First-principles data

formula & symmetry & system & functional & remark & result & experiment \\
\hline
Ti5C4N & R-3m & oxygen substitutional on nitrogen (O(N)), 1/4 substitution & DFT-r2SCAN & - & mean density of states in a window of roughly ±0.4 eV centred on EF 0.244 states/eV per atom & - \\
TaMnGe & P-62m & (10-10) surface, 11.1 Å film & HSE12s & doubtful & work function 4.29 eV & - \\
CaAgAl6 & P4/mmm & - & r2SCAN+rVV10 & - & mean density of states in a window of roughly ±0.4 eV centred on EF 0.223 states/eV per atom & - \\
Fe4CoNi3B4 & Amm2 & neutral hydrogen interstitial (H(i)), supercell of 36 atoms & DFT-HSE06 & - & mean density of states in a window of roughly ±0.4 eV centred on EF 0.264 states/eV per atom; spin polarization ratio near the Fermi energy -27.18 %; total spin magnetic moment of the cell 36.64 μ_B; maximum spin magnetic moment on a single atom 2.831 μ_B & - \\
Ba2Ag4InSn3 & P-4m2 & neutral tin vacancy (V(Sn)) (5-fold site), 30 atoms per supercell, pure elements as reference & DFT-r2SCAN & - & defect formation enthalpy ΔHf 1.63 eV & - \\
MgLa2Y & P4mm & (110) facet, thickness t = 5.2 Å & r2SCAN+D3(BJ) & - & specific surface energy 0.95 J/m² & - \\
ScIn4GaN6 & P3 & neutral indium vacancy (V(In)) (site 1 of 2), 36 atoms per supercell, pure elements as reference & DFT-r2SCAN & - & defect formation enthalpy ΔHf 6.43 eV & - \\
Cd5S3Te2 & Imm2 & - & Stillinger-Weber (force field) & - & frequency of the lowest Γ-point optical mode (negative values denote imaginary frequencies) 54.51 1/cm & - \\
In4GaPAs4 & Cm & (010) facet, thickness t = 6.3 Å & HISS & - & electron affinity 4.42 eV & - \\
Ba2Sr2Zn & I4/mmm & (101) facet, thickness t = 12.1 Å & DFT-PBEsol & - & specific surface energy 0.54 J/m² & - \\
Li2SiF6 & P321 & - & DFT-r2SCAN & - & electron band mass 0.66 mₑ & - \\
NbW3Se4Te4 & Pm & neutral tellurium vacancy (V(Te)) (site 2 of 4), 24 atoms per supercell, pure elements as reference & DFT-r2SCAN & doubtful: it includes the strain energy of another functional's geometry & defect formation enthalpy ΔHf 2.63 eV & - \\
ZrSnS2Se2 & C2/m & - & rVV10 & - & bulk modulus K 35 GPa & - \\
K2TlPO4 & Imm2 & (100) facet, thickness t = 8.5 Å & DFT-PBEsol & - & electron affinity 2.90 eV & - \\
V6PtAl & Pm-3 & - & DFT-PBEsol & - & mean density of states in a window of roughly ±0.4 eV centred on EF 1.206 states/eV per atom & - \\
CaCuBi & P63mc & - & MACE-MPA-0 (machine-learned potential) & without LO-TO splitting & highest Γ-point phonon frequency 187 1/cm & - \\
Cs4Rb4TeSe3 & I4mm & - & DFT-r2SCAN & - & formation energy per atom -1.26 eV per atom & - \\
LiGaO2 & R3m & - & DD-RSH-CAM & - & calculated band gap 4.32 eV & LiGaO2 (orthorhombic, Pna21): band gap = 5.6 eV \\
Ti2Co3Si & P6_3/mmc & - & HISS & - & calculated band gap 0.00 eV & - \\
α-CdP2 & - & titanium substitutional on cadmium (Ti(Cd)), 1/8 substitution & DFT-PBEsol & - & total spin magnetic moment of the cell 2 μ_B; maximum spin magnetic moment on a single atom 1.198 μ_B & - \\
ScHfRuNi & F-43m & cobalt substitutional on ruthenium (Co(Ru)), 1/8 substitution & r2SCAN+rVV10 & - & mean density of states in a window of roughly ±0.4 eV centred on EF 0.646 states/eV per atom & - \\
MnFe3 & P6_3/mmc & (0001) facet, thickness t = 9.7 Å & DFT-r2SCAN & - & specific surface energy 1.99 J/m² & - \\
Co7Si & Fm-3m & antimony substitutional on silicon (Sb(Si)), 1/4 substitution & SevenNet-0 (machine-learned potential) & - & substitutional energy 1.66 eV & - \\
tetradymite-type Bi2Te2Se & R-3m & arsenic substitutional on bismuth (As(Bi)), 1/14 substitution & TASK & - & calculated maximum gap around the Fermi energy 1.031 eV; calculated energy separation between the highest filled and lowest empty states 1.031 eV & Bi2Te2Se (R-3m): band gap = 0.3 eV (n-type) \\
CdHg3Se4 & P-43m & - & DFT-HSE06 & - & calculated band gap 0.25 eV & - \\
Ba2SrAl2As4 & C2/m & (010) facet, thickness t = 8.3 Å & DFT-r2SCAN & - & electron affinity 2.95 eV & - \\
Ni2AuCu8 & - & (001) film, about 11 Å thick (on the ordered crystal's own axes), with Ag for the outermost Cu & DFT-PBEsol & - & mean density of states in a window of roughly ±0.2 eV centred on EF 0.467 states/eV per atom & - \\
ZrNbW4 & F-43m & neutral niobium-on-tungsten antisite (Nb(W)), 24 atoms per supercell, pure elements as reference & MS-PBEl & - & defect formation enthalpy ΔHf 0.04 eV & - \\
Na2SrO2 & P-3m1 & (11-20) surface, 7.5 Å film & r2SCAN+D3(BJ)-ATM & - & electron affinity 1.36 eV & - \\
ZrRh6Ge4 & P-6m2 & tin substitutional on germanium (Sn(Ge)) (6-fold site), doped with 12.5% tin & DFT-r2SCAN & - & mean density of states in a window of roughly ±0.4 eV centred on EF 0.447 states/eV per atom & - \\
Ru6IrAg & P4/mmm & neutral iridium vacancy (V(Ir)), supercell of 32 atoms & BLYP & - & mean density of states in a window of roughly ±0.4 eV centred on EF 1.361 states/eV per atom & - \\
Be3HgZn2Te6 & P3m1 & chlorine substitutional on tellurium (Cl(Te)) (next to 3 Be and 1 Zn), 1/18 substitution & DFT-PBEsol & - & substitutional energy 0.93 eV & - \\